First-principles data

* Rb3YAc2S6 (space group C2/m): r2SCAN+rVV10 shifted to the HSE06 gap direct optical absorption onset E_onset at 1 μm⁻¹ 3.78 eV, calculated absorption edge offset above Eg 0.19 eV, direct optical absorption onset E_onset at 10 μm⁻¹ 3.98 eV, direct optical absorption coefficient α at λ = 589 nm 0.00 per μm, theoretical maximum power conversion efficiency of a 0.5 μm thick solar cell from direct absorption 0.3 %
* Ca3Ag2Br8 (space group C2/m): r2SCAN+rVV10 shifted to the HSE06 gap direct optical absorption onset E_onset at 1 μm⁻¹ 4.42 eV, calculated absorption edge offset above Eg 0.04 eV, direct optical absorption onset E_onset at 10 μm⁻¹ 4.82 eV, direct optical absorption coefficient α at λ = 589 nm 0.00 per μm, theoretical maximum power conversion efficiency of a 0.5 μm thick solar cell from direct absorption 0.0 %